Computed values

Task: estimate the r2SCAN+rVV10//rev-vdW-DF2 result for the reaction cyclo[CH(CH(CH3)2)CH2CH2CH(CH3)CH2CH2]* → cyclo[C(CH(CH3)2)CH2CH2CH(CH3)CH2CH2]* + H* on Ru(10-11) (remark: not checked against measurements).
Answer: reaction energy with each species adsorbed separately -0.07 eV